DFT results

Calculations on orthorhombic SmWN3 (samarium tungsten nitride) (Pna21, #33) with DFT (r2SCAN) yield a cell volume per atom of 12.4 Å³/atom. With r²SCAN+rVV10, we obtain for rhombohedral boron monoselenide (R-3m, #166) a theoretical bandgap energy of 2.04 eV. Calculations on tetragonal Na4Pt4Al5 intermetallic (I4/mmm, #139) with DFT (r2SCAN) yield a formation energy from the elements of -0.30 eV/atom. Calculations on a hydrogen interstitial defect in rhombohedral Er3PdCu intermetallic (R3, #146) with DFT (r2SCAN) (remark: 4f moments left out) yield a difference in total cell magnetic moment (with minus without one interstitial H atom) of 0.00 μ_B. With hybrid DFT (HSE06), we obtain for Cd2TeS (P-4m2) a formation energy from the elements of -0.64 eV/atom. Calculations on tetragonal Hf3Os2Hg2 intermetallic (I4/mmm, #139) with DFT (r2SCAN) yield a density of 16.43 g cm⁻³, an energy above the lowest-energy combination of other phases of 56 meV/atom, a cohesion energy of 5.60 eV/atom and a DOS(EF) of 0.50 per eV per atom. Calculations on the (201) surface of CuInTe2 (P41212) with r²SCAN+rVV10 (remark: perhaps lowered by a distortion) yield a surface formation energy of 0.39 J m-2. Calculations on orthorhombic ZrAlSi (zirconium aluminum silicide) (Cmcm, #63) with DFT (r2SCAN) yield a cell volume per atom of 17.5 Å³/atom.